First-principles data

Ca-deficient perovskite CaTiO3 with 1 Ca-site vacancy and 2 Ca-site Nd per 8 f.u., most stable configuration found, fully relaxed cell, orthorhombic Pmm2 | PBEsol (remark: not checked against measurements) | lowest zone-centre optical mode frequency (39-atom cell, LO–TO splitting neglected): 45 1/cm | highest zone-centre optical phonon frequency in the 39-atom cell without LO-TO splitting: 815 1/cm
perovskite SrTiO3:Bi,Na (1 Bi_Sr + 1 Na_Sr per 8 f.u.), lowest-energy configuration found, zero stress, space group P1, pseudocubic axes with a ≤ b ≤ c | PBEsol (remark: the same calculation in PBEsol on the r2SCAN+rVV10 structure missed its lab check; functionals give different space groups) | clamped-ion permittivity ε∞,a: 6.25 | ε∞ (E ∥ b): 6.15 | high-frequency relative permittivity parallel to the c axis: 5.94